Calculated properties

Within PBEsol, a neutral In vacancy (V_In) (site 1 of 7) in In7P4As3 (Cm) (simulation box of 42 atoms) (remark: doubtful) is found to have a total spin moment per cell of 0.222 μ_B and a maximum atom-resolved spin moment of 0.038 μ_B.
Within TM, the neutral Cu interstitial (Cu_i) in AgSe2O5 (P-1) (simulation box of 32 atoms) (remark: doubtful: a label or description may not fit the structure that was computed) is found to have a total spin moment per cell of 0.140 μ_B and a maximum atom-resolved spin moment of 0.045 μ_B.
Within r²SCAN+rVV10, an In-for-Co substitution (In_Co) in Mn2CoAl (F-43m) (1 out of 8) is found to have a total spin moment per cell of 68 μ_B and a maximum atom-resolved spin moment of 3.852 μ_B.
A P-for-O substitution (P_O) (site 10 of 10) in BaTa6O16 (Amm2) (doped with 3.12% phosphorus) was studied in LDA, where its total spin moment per cell equals 1 μ_B and its maximum atom-resolved spin moment equals 0.617 μ_B.